Simulation summary

Calculations on the (001) surface of CaYGaGeO$_6$ (Pm, No. 6) with r²SCAN+rVV10 yield a surface energy of 1.6 J/m2.
With r²SCAN+rVV10, we obtain for the (10$\bar{3}$) surface of Sn$_2$GeO$_6$ (P2$_1$/c, No. 14) a surface energy of 1.6 J/m2.
With r2SCAN, we obtain for the (210) surface of Nb$_3$Se$_2$S$_4$ (P4$_2$/n, No. 86) (remark: perhaps lowered by a distortion) a surface energy of 0.5 J/m2.
Calculations on the (10$\bar{1}$2) surface of La$_2$Y$_3$Si$_3$C (P6$_3$/mcm, No. 193) with r2SCAN yield a surface energy of 0.7 J/m2.
Calculations on the (100) surface of orthorhombic cesium tin bromide (another cut) with r²SCAN+rVV10 (remark: perhaps lowered by a distortion) yield a surface energy of 0.2 J/m2.
With r²SCAN+rVV10, we obtain for the (001) surface of Rb$_7$SrCe$_3$GdS$_{12}$ (P2, No. 3) a surface energy of 0.6 J/m2.
With r2SCAN, we obtain for the (10$\bar{1}$1) surface of K$_8$HfNb$_7$O$_{24}$ (R3m, No. 160) a surface energy of 0.8 J/m2.
With r2SCAN, we obtain for the (111) surface of ScHfTaNbC$_4$ (P2/m, No. 10) a surface energy of 1.6 J/m2.
With r2SCAN, we obtain for the (211) surface of SrCu$_9$Si$_4$ (I4/mcm, No. 140) a surface energy of 1.5 J/m2.
With r²SCAN+rVV10, we obtain for the (011) surface of BaSrI4 (P212121) a surface energy of 0.3 J/m2.
With r2SCAN, we obtain for the (211) surface of defect pyrochlore CsTaTeO$_6$ (Imma, No. 74) a surface energy of 1.1 J/m2.
Calculations on the (012) surface of SrLaZnTaO$_6$ (P2$_1$, No. 4) with r2SCAN yield a surface energy of 1.3 J/m2.